compound, space group, case, method, surface energy [J/m²]
B20 RhGe, P213, "(001) surface, 7.3 Å film", PBEsol, 1.34